We ran HSE on Hf2N2Se (space group P63/mmc) (+0.8% biaxial strain in the (0001) plane) and found that its computed bandgap energy is 1.4 eV.